Computed values

- Al(CH3)2 on NiAl(110) with mixed Al/Ni termination and a dmap precoverage of 2.4 per nm², 1.64 nm² cell, dmap: 1-dimethylamino-2-propoxide: r2SCAN+rVV10//rev-vdW-DF2 (remark: the same calculation in rev-vdW-DF2 missed its lab check on clean surfaces; the layer rearranges into a higher form than its reference, and a lower one may exist; the layer has a lower arrangement that the search missed) formation energy w.r.t. Al(s) + CH4(g) + H2(g) 0.29 eV
- interstitial O near the interface of Al2O3 on 4H-SiC(0001), 0.4 Å into the amorphous Al2O3 from interface 2, the C face, (000-1), of 4H-SiC against Al2O3, bonded to 1 C + 2 Si at charge +2, bonded to 1 Al + 1 C at charge -2, Fermi level at the VBM of 4H-SiC, against O2 molecules: r2SCAN (remark: one site in one model; not checked against measurements) defect formation energy in charge state +1 -1.46 eV, defect formation energy in charge state 0 -2.14 eV
- Ti(N(CH3)2)3Cp adsorbed on Si-terminated C54-TiSi2(111) precovered with 13.2 H per nm², periodic surface cell of 1.82 square nanometres: r2SCAN+rVV10//rev-vdW-DF2 (remark: the same calculation in rev-vdW-DF2 missed its lab check on clean surfaces; the search may have missed a lower arrangement of the layer; may include a further rebuilding of the surface) E_form vs. Ti(N(CH3)2)3Cp(g) -0.74 eV
- atomic Ir adsorbed on Al/Ir-terminated IrAl(110) precovered with 5.9 AlCl per nm², periodic surface cell of 1.02 square nanometres: r2SCAN+rVV10//rev-vdW-DF2 (remark: the same calculation in rev-vdW-DF2 missed its lab check on clean surfaces; an adsorbed state may be short-lived) formation energy referenced to solid Ir -0.54 eV, shift in adsorption energy vs. the clean surface (positive if weaker) -2.36 eV
- F_O defect in a-Ga-Zn-O (Ga/Zn = 2/1), averaged over sites, Fermi level at EC, chemical potentials from ½F2 and ½O2: r2SCAN (remark: a learned potential made the glass; not checked against measurements) formation energy in charge state +1 -0.35 eV, formation energy in charge state -1 0.63 eV
- interstitial O near the interface of amorphous HfO2 on monolayer MoS2, 0.2 Å into the monolayer MoS2 from interface 2, bonded to 1 Hf + 1 S at charge 0, bonded to 1 H + 2 Hf at charge -2, Fermi level at the VBM of monolayer MoS2, against O2 molecules: HISS (remark: one site in one model; the defect moves or rebonds away from this site; its depth differs with its charge; not checked against measurements) defect formation energy in charge state -2 3.59 eV
- cyclo[CCHCHCHCH] adsorbed on Si-terminated hexagonal MoSi2(10-11): optB88-vdW//rev-vdW-DF2 (remark: the same calculation in rev-vdW-DF2 missed its lab check) E_form using CH4 gas and H2 gas as references 5.19 eV
- interstitial O near SiO2 on polar GaN faces, 5.1 Å into the GaN from interface 2, the N face, (000-1), of GaN against SiO2, bonded to 4 Ga at charge +2, bonded to 3 Ga at charge -2, Fermi level at the VBM of GaN, against O2 molecules: HSE06 (remark: one site in one model; not checked against measurements) defect formation energy in charge state 0 1.72 eV, defect formation energy in charge state -1 5.22 eV, defect formation energy in charge state -2 7.43 eV
- NH2 adsorbed on Rh(211) precovered with 2.8 CH2CHCH2 per nm², 1.07 nm² cell: r2SCAN+rVV10//rev-vdW-DF2 (remark: the same calculation in rev-vdW-DF2 missed its lab check on clean surfaces; the slab's lower magnetic state isn't used) E_form using NH3 gas and H2 gas as references -0.61 eV, shift in adsorption energy vs. the clean surface (positive if weaker) 0.47 eV
- CH3CH* on Al/Cu-terminated η2-CuAl(001), Miller indices in the b < c < a setting: RPBE//rev-vdW-DF2 (remark: the same calculation in rev-vdW-DF2 missed its lab check) E_form using CH4 gas and H2 gas as references 1.97 eV
- Co(CH3N(CH2)CH2CH2N(CH3)CH3) adsorbed on Al/Co-terminated CoAl(110) precovered with 4.4 AlCl per nm², periodic surface cell of 0.91 square nanometres: RPBE//rev-vdW-DF2 (remark: the same calculation in rev-vdW-DF2 missed its lab check on clean surfaces) E_f (vs. Co(s), CH4(g), NH3(g), H2(g)) 8.75 eV, shift in adsorption energy vs. the clean surface (positive if weaker) 0.81 eV
- vacant O site near the junction of Al2O3 with the (001) surface of Ge, 0.6 Å into the amorphous Al2O3 from interface 2, the lower (001) face of Ge against Al2O3, at a site bonded to 1 Al + 2 Ge, Fermi level at the VBM of Ge, against O2 molecules: HSE06 (remark: one site in one model; not checked against measurements) defect formation energy in charge state 0 3.56 eV, defect formation energy in charge state -1 5.08 eV
- SiH2I/NiSi(111) adsorption system (Ni/Si-terminated, 2.6 PF3/nm² preadsorbed), periodic surface cell of 1.16 square nanometres: rev-vdW-DF2 (remark: this method missed its lab check on clean surfaces) formation energy E_f with respect to gaseous SiH4, HI and H2 -1.69 eV, shift in adsorption energy vs. the clean surface (positive if weaker) 0.15 eV
- O interstitial defect in the vicinity of the orthorhombic Hf0.5Zr0.5O2(100)/a-SiO2 interface, 4.8 Å into the amorphous SiO2 from interface 1, bonded to 2 Si at charge 0, bonded to 2 Si at charge -2, Fermi level at the VBM of orthorhombic Hf0.5Zr0.5O2, against O2 molecules: HSE06 (remark: one site in one model; the defect moves or rebonds away from this site; its depth differs with its charge; not checked against measurements) defect formation energy in charge state -1 5.19 eV, defect formation energy in charge state -2 8.27 eV
- near-interface Ge vacancy in SiO2/Si0.75Ge0.25(110) (Si0.75Ge0.25 pseudomorphic to Si), 4.6 Å into the Si0.75Ge0.25 from interface 2, at a site bonded to 4 Si, Fermi level at the VBM of Si0.75Ge0.25, against Ge: HSE06 (remark: one site in one model; not checked against measurements) defect formation energy in charge state -2 4.32 eV
- H adatom on I-precovered, Al-terminated RuAl(100) (3.7 I/nm²), periodic surface cell of 1.07 square nanometres: rev-vdW-DF2 (remark: this method missed its lab check on clean surfaces) formation energy with H2(g) as the reference state -0.18 eV, shift in adsorption energy vs. the clean surface (positive if weaker) 0.01 eV